Computed values

orthorhombic Cu2KS3 [Cmcm] | r2SCAN+rVV10 | first-step mass loss due to S release: 12.2 %
monoclinic Mg4S6Si [Cc] | DFT (r2SCAN) | first-step mass loss due to S release: 20.2 %